DFT results

We ran r2SCAN+D3(BJ)-ATM+SOC on ScPt2Zn2Ga2 (R-3m) and found that its near-Fermi-level density of states (DOS, window half-width ≈ 0.4 eV) is 0.391 states/eV per atom.
We ran MS-PBEl on a substitutional Al impurity at the Co site (Al_{Co}) (next to 9 Co and 3 Ni) in Co3Ni2Cu2 (R3m) (doped with 16.7% aluminum) and found that its near-Fermi-level density of states (DOS, window half-width ≈ 0.4 eV) is 0.769 states/eV per atom, its spin polarization near the Fermi level is -51.63 %, its total magnetization of the cell is 10.66 μB and its largest local magnetic moment (spin contribution) is 1.889 μB.
When a substitutional Sb impurity at the Bi site (Sb_{Bi}) (12-fold site) in Ba2GaBi5 (I4mm) (on 1 of 20 sublattice sites) is calculated with DFT (LDA) (remark: doubtful), the near-Fermi-level density of states (DOS, window half-width ≈ 0.4 eV) is 0.452 states/eV per atom.
When neutral Hf on the Ni site (Hf_{Ni}) in HfTiNi2Ge4 (P4mm) (32-atom supercell) is calculated with HSEsol, the near-Fermi-level density of states (DOS, window half-width ≈ 0.4 eV) is 0.401 states/eV per atom.